Computed values

## clean α-Al2O3(0001), O atom (bonded to H and C) of intact adsorbed HCOOH, surface coverage 0.73 nm⁻²
r2SCAN on r2SCAN+rVV10 geometries results
remark: at best metastable, as a reacted form is lower
net Bader charge of the oxygen atom in the ground state: -1.20 e

## zinc-blende BP, O replacing P (O(P))
DFT-HSE06 results
remark: this method missed its lab check
maximum stable charge state: 1 e
q_min (lowest stable charge state): -1 e

## oxidative addition reaction Ir(acac)(CO)2 + CH3OH → IrH(CH3O)(acac)(CO)2 in the gas phase, acac: acetylacetonate
PBE0-D3(BJ)//ωB97X-D3(BJ) results
remark: the same calculation in ωB97M-V missed its lab check on activation energies
ΔH‡ (298 K, singlet path, vs. separated reactants): 166.7 kJ/mol

## one scandium atom on an unsupported 1T-phase PtSe2 monolayer with one selenium vacancy on the upper side, at the highest point of the minimum-energy path through the sheet
r2SCAN+rVV10 results
height relative to the layer mid-plane (negative below): 0.24 angstrom
QB(Sc): 1.70 e
Hirshfeld moment on Sc: 0.08 Bohr magnetons
total spin moment of the cell: 1 Bohr magnetons
nearest-neighbor Sc–Pt distance: 2.47 angstrom
nearest-neighbor Sc–Se distance: 2.63 angstrom

## clean molybdenum (110) surface, reaction RuCpEt(CO)2 → C9H9O2Ru* + H* (by C-H scission; RuCpEt(CO)2 = dicarbonyl(cyclopentadienyl)(ethyl)ruthenium), 1.12 nm² slab cell, gas phase at 10 Pa
transition-state theory on optB88-vdW//r2SCAN+rVV10 results
remark: r2SCAN+rVV10 missed its lab check on sticking probabilities; with estimated vibrations
lg(r_net / s⁻¹) per site, competing pathways excluded, T = 150 °C: 4.2
lg(r_net / s⁻¹) per site, competing pathways excluded, T = 250 °C: 4.2
lg(r_net / s⁻¹) per site, competing pathways excluded, T = 350 °C: 4.1
lg(r_net / s⁻¹) per site, competing pathways excluded, T = 450 °C: 4.1

## the reaction Zn(C2H5)2* → Zn(C2H5)* + C2H5* on Rh(111) precovered with 6.0 Cl per nm², 1.01 nm² cell
harmonic transition-state theory on rev-vdW-DF2 results
remark: this method missed its lab check on clean surfaces' barriers; any barrier to entering the layer is left out; may be too fast, as any rise to the separated fragments isn't counted
base-10 logarithm of the reaction probability per incident gas molecule at 300 °C, if not blocked by the layer: 0.0

## gaseous V(SH), name: (sulfanyl)vanadium
ωB97X-D3(BJ) results
V-S internuclear distance: 2.284 angstrom

## cubic BAs, Zr replacing B (Zr(B)), 1×10²⁰ cm⁻³ defects in the +1 charge state, Zr displaced from the lattice site on relaxation, without phonon–carrier scattering
r2SCAN + T-matrix and Boltzmann transport results
remark: this method missed its lab check on dopants that give free carriers
relative decrease in lattice thermal conductivity κL at 300 K: 93 %
1/κ_defective − 1/κ_pristine at 300 K: 9.4 m K/kW

## the gas-phase ligand exchange ScBr3 + Al(CH3)2Cl → ScBr2Cl + Al(CH3)2Br
r2SCAN-D4//ωB97X-D3(BJ) results
remark: not checked against measurements
reaction enthalpy ΔHr (298 K): 2.2 kJ/mol

## F_O in amorphous In-Ga-Zn-O (In:Ga:Zn = 2:3:1), nearest neighbors of the original O atom: Ga (1.86 Å), Zn (2.05 Å), In (2.10 Å), In (2.30 Å), EF = EC, vs. ½F2 and ½O2
HSE06 (relaxed in HSE06) results
remark: a learned potential made the glass; not checked against measurements; one site in one model
charged-state formation energy (q = +1): -0.65 eV
charged-state formation energy (q = -1): 1.53 eV

## Zr-substituted Pca2₁ HfO2, 75% of cation sites, zero stress, single Zr24Hf8O64 SQS cell, homogeneous polarization switching with polar and spacer layers interchanged
DFT-r2SCAN results
remark: the same calculation in r2SCAN+rVV10 missed its lab check; another path to the same state is lower; real films switch at far lower fields
intrinsic coercive field from max. dE/dP along the path, forward switching: 13.9 MV/cm
intrinsic Ec from the steepest slope of the path (backward): 13.8 MV/cm

## In-Ga-Zn oxide (amorphous, 2:1:1 metal atomic ratio), O atom (of a hydroxyl; neighbours In at 2.22 Å (which has 5 O), In at 2.30 Å (6 O), In at 2.45 Å (6 O); H at 0.986 Å; 0.99 Å from the defect) at interstitial H (charge +1; as a hydroxyl; nearest metals In at 2.6 Å, Ga at 2.6 Å, In at 2.6 Å, Ga at 2.6 Å and In at 2.9 Å)
LAK with a full core hole on r2SCAN geometries results
remark: such values missed their lab check; a learned potential made the glass; includes a lasting rearrangement of the glass
O K-edge onset energy relative to that of the same atom in the defect-free cell: 1.78 eV
ΔE_centroid (O K-edge XAS, relative to the same atom without the defect): 0.75 eV

## wurtzite-structure GaN with 45.8% of its cation sites occupied by Sc, zero pressure, one Ga26Sc22N48 SQS, single-domain state
DFT-r2SCAN results
remark: not checked against measurements
piezoelectric stress coefficient e33: 2.08 C m⁻²
piezoelectric stress coefficient e31: -0.55 C m⁻²
piezoelectric stress coefficient e15: -0.20 C m⁻²
effective piezoelectric stress coefficient e31,f of a clamped film: -1.95 C m⁻²

## OH-terminated amorphous SiO2 (4.1 OH nm⁻²), C atom (in C4H12N2Sn; bonded to 3 H and N; one of 4 alike) of the adsorbed product of the step O-H* + O-Sn(NMe2)3* → (O)2Sn(NMe2)2* + HNMe2 (earlier: Sn(NMe2)4 binds at O-H and loses NMe2 as HNMe2), surface coverage 0.69 nm⁻²
PBEsol ΔSCF on r2SCAN+rVV10 geometries results
remark: not checked against measurements; one small patch, and a learned potential made the glass; the surface is metastable, as it has a lower form; the product may have lower forms
C 1s core-level shift relative to C bonded to 3 H and N in gas-phase Sn(NMe2)4: 0.65 eV

## perovskite CaHfO3, (001) film at +1% biaxial strain, space group P21/m, pseudocubic axes a ≤ b
DFT (LDA) results
remark: the same calculation in PBEsol on the r2SCAN+rVV10 structure missed its lab check
ion-clamped dielectric constant in the a direction: 4.49
b-axis optical permittivity: 4.43
cc component of the high-frequency dielectric tensor ε∞: 4.48

## WF6/hydroxylated β-Ga2O3(010) with terminal and bridging OH coverages of 5.8 and 5.8 nm⁻² respectively, coverage 0.73 per nm², reacted: WOF6 (with O from the surface, on Ga)
HSE06-D3//r2SCAN+rVV10 results
remark: not checked against measurements; other products may be lower
ΔE_ads, reactive, from the gas phase (exothermic < 0): -1.68 eV

## InP:Si (F-43m, N_Si = 6.1×10²⁰ cm⁻³, 3.12% of In sites), neutral dopant repeated periodically, cell clamped at the dopant-free r2SCAN+rVV10 lattice, SO coupling ignored
LAK on r2SCAN geometries results
remark: the same calculation in HSE06 missed its lab check
rigid-band blue shift of the absorption edge of the undoped host at the same electron density: 0.891 eV
rigid-band conductivity effective mass of the pure host at the same free-electron density: 0.293 m_e
unscreened ħω_p (undoped host, rigid bands, same electron concentration): 1.70 eV

## electron-induced ion-pair dissociation of gaseous Rh(SiH3)(CO) into CO⁺ and Rh(SiH3)⁻
r2SCAN-D4//ωB97X-D3(BJ) results
remark: not checked against measurements
0 K thermochemical limit for the reaction: 14.90 eV

## Si(100)-(2×1), with one Br on each dimer atom, etch step (*Si)2(*SiBr)SiBr + Br2(g) → (*Si)2SiBr2 + *SiBr2 (Br2 breaking the Si-Si dimer bond), 1.18 nm² cell
transition-state theory on HSE06-D3(BJ)//r2SCAN+rVV10 results
remark: r2SCAN+rVV10 missed its lab check on barriers; a lower path may exist
log10 of the rate of passing over the activation barrier in s⁻¹ per available site, gas reactant at 1 Torr, 25 °C: -11.1
log10 of the rate of passing over the activation barrier in s⁻¹ per available site, gas reactant at 1 Torr, 250 °C: -5.5
log10 of the rate of passing over the activation barrier in s⁻¹ per available site, gas reactant at 1 Torr, 600 °C: -2.4
log10 of the first-order rate constant in s⁻¹ for reaction of the adsorbed reactant at 25 °C: -5.0
log10 of the first-order rate constant in s⁻¹ for reaction of the adsorbed reactant at 250 °C: 2.3
log10 of the first-order rate constant in s⁻¹ for reaction of the adsorbed reactant at 600 °C: 6.1

## the gas-phase dissociation CuCl(PMe3)⁻ → Cu(PMe3)⁻ (as loosely held pieces) + Cl
ωB97M-V//ωB97X-D3(BJ) results
remark: not checked against measurements; the ion is at best metastable; a dipole-bound anion wouldn't show in this basis
dissociation energy at 0 K: 4.05 eV

## gaseous HfCpBr, name: bromo(cyclopentadienyl)hafnium
ωB97X-D3(BJ) results
remark: a ground state's spin is unsure
zero-point vibrational energy (ZPVE): 2.303 eV

## H-covered 4H-SiC(0001) with bilayer steps, reaction H* + H* → H2(g) (recombinative desorption) at an atom of a step's edge and the lower terrace's nearest (C-H and Si-H), 2.62 nm² cell
rev-vdW-DF2//r2SCAN+rVV10 results
remark: not checked against measurements
reaction energy to the separated products: 3.59 eV
ΔE_rxn (adsorbed products, before desorption): 3.53 eV
energy of desorption of the gaseous product: 0.06 eV

## monoclinic ZrO2(-111), hydroxylated (4.5 bridging OH per nm²), tricarbonyl(trimethylenemethane)ruthenium adsorbed, 1.33 nm² slab cell, gas phase at 10 Pa
transition-state theory on r2SCAN+rVV10 results
remark: not checked against measurements
log10 of the equilibrium fractional coverage by the intact molecule at 250 °C, ignoring reactions: -6.8

## non-crystalline Ta2O5, reaction Ta-O + NH3 → Ta-NH2 + H-O of one molecule with one Ta-O bond, scission of a representative 2.02 Å bond, with 6 O around the attacked tantalum and 2 Ta subtending 167° at the leaving oxygen
r2SCAN+rVV10 results
remark: barely checked against measurements; a learned potential made the glass; other bonds change too; probably about 0.2 eV too low, to judge by coupled cluster on molecules; the search is unsure in glasses with a metal; includes the molecule's move from another atom, where it may react more easily; the attacked bond doesn't fully break; a higher saddle may lie on the way
transition-state energy above the molecule's lowest state beside the bond: 2.66 eV